Calculated properties

compound & method & remark & result \\
\hline
cubic aluminum phosphide (110) on hafnium oxide (010) (Pbca) & r2SCAN+rVV10 with HSE06 band edges & - & valence band offset of the film with respect to the substrate 3.33 eV; conduction band offset of the film with respect to the substrate -0.41 eV \\
orthorhombic Ag2BaSnSe4(010) on orthorhombic PbBi2S4(100) & r2SCAN+rVV10 with HSE06 band edges & - & valence band offset of the film with respect to the substrate 0.77 eV \\
crystalline TaTc on an a-HfO2 substrate, with 4.5 O/nm² at the interface & r²SCAN & a learned potential made the glass & vacuum WF of the gate electrode with the dielectric removed 4.742 eV; ideal work of separation with unrelaxed surfaces 3.022 J m-2 \\
tetragonal copper tungsten sulfide (001)/perovskite neodymium scandate (100) interface & r2SCAN+rVV10 & - & work of separation (WoS) 0.38 J m-2; minimum distance across the interface d_min 2.87 Å; interface dipole Δ -0.13 eV \\
MoTeS/phosphorene bilayer & r2SCAN+rVV10 with HSE06 band edges & - & conduction band offset of the top layer with respect to the bottom layer -0.871 eV \\
osmium dioxide on SiGe(100) & r2SCAN with HSE06 band edges & this method failed its lab check & electron injection barrier 0.74 eV; hole injection barrier 0.29 eV \\
Mo3Ag on an a-SiO2 substrate & r2SCAN with HSE06 band edges & a learned potential made the glass; doubtful & hole injection barrier 5.27 eV \\
orthorhombic molybdenum trioxide (100) on tetragonal Cu2ZnSiTe4(001) & r2SCAN+rVV10 with HSE06 band edges & - & valence band offset of the film with respect to the substrate -2.32 eV; conduction band offset of the film with respect to the substrate 0.01 eV \\